DFT results

Task: estimate the PBEsol on HSE06 geometries result for Co on Ge's site in rutile GeO2 (P42/mnm) (charge 0, spin 1/2, about D2h symmetry, nucleus: Co with 6 O at 1.87 Å, part of the defect and with the most spin) (remark: transition-metal guests' couplings missed their lab check; the orbital term is left out, and may be large).
Answer: ⁵⁹Co isotropic hyperfine parameter a -104 MHz and ⁵⁹Co dipolar hyperfine term A<sub>dip</sub> (A<sub>∥</sub> = A<sub>iso</sub> + 2A_dip) -132 MHz

Task: estimate the HSE result for a Co<sub>Al</sub> center in wurtzite aluminium nitride (charge -2, spin 1, about C1 symmetry, nucleus: Co with 4 N at 2.06 to 2.14 Å, part of the defect and with the most spin) (remark: transition-metal guests' couplings missed their lab check; the orbital term is left out, and may be large).
Answer: ⁵⁹Co isotropic hyperfine parameter a -131 MHz and ⁵⁹Co dipolar hyperfine term A<sub>dip</sub> (A<sub>∥</sub> = A<sub>iso</sub> + 2A_dip) -13.3 MHz

Task: estimate the r²SCAN on HSE06 geometries result for a Co<sub>C</sub> center in diamond (carbon) (charge 0, spin 1/2, about C2v symmetry, nucleus: Co with 4 C at 1.73 to 1.75 Å, part of the defect and with the most spin) (remark: transition-metal guests' couplings missed their lab check; the orbital term is left out, and may be large; in a test radical the isotropic part was over 25% off the all-electron value).
Answer: ⁵⁹Co isotropic hyperfine parameter a -23.3 MHz and ⁵⁹Co dipolar hyperfine term A<sub>dip</sub> (A<sub>∥</sub> = A<sub>iso</sub> + 2A_dip) -122 MHz